Simulation summary

Crystal	System	Method	Remark	Result
glassy Ti$_{33.33}$O$_{66.67}$	substitutional silicon on the titanium site	HSE06 hybrid DFT	this method failed its lab check; a learned potential made the glass	standard deviation over sites of the +1/0 transition level above the valence band edge 0.14 eV
glassy Si$_{40}$N$_{40}$O$_{20}$	substitutional antimony on the silicon site	HSE06 hybrid DFT	this method failed its lab check in oxides; a learned potential made the glass	standard deviation over sites of the +1/0 transition level above the valence band edge 0.56 eV; standard deviation over sites of the 0/-1 transition level above the valence band edge 0.44 eV; standard deviation over sites of the +1/-1 transition level above the valence band edge 0.48 eV